DFT results

Task: estimate the vdW-DF3-opt2 result for cubic YScCu2 (space group No. 225).
Answer: E_f -0.28 eV per atom

Q: What does DFT-PBEsol give for monoclinic TaMo3CN (space group No. 8)?
A: The E_f is -0.35 eV per atom.

Q: What does MS2 give for tetragonal MgZn2SSe2 (space group No. 119) (remark: doubtful: it includes the strain energy of another functional's geometry)?
A: The E_f is -0.92 eV per atom.

Q: What does DFT-HSE06 give for tetragonal Zr2PdAu3 (space group No. 99)?
A: The E_f is -0.76 eV per atom.

Q: What does r2SCAN+D4 give for trigonal Ba2SrGa2 (space group No. 164)?
A: The E_f is -0.29 eV per atom.

Task: estimate the r2SCAN+SOC result for orthorhombic BaCaGeBi (space group No. 47).
Answer: E_f -0.61 eV per atom

Q: What does DFT-PBEsol give for orthorhombic Fr2TlIn3Cl6 (space group No. 38)?
A: The E_f is -1.16 eV per atom.

Task: estimate the DFT-PBEsol result for monoclinic La2AgAuO6 (space group No. 6).
Answer: E_f -1.92 eV per atom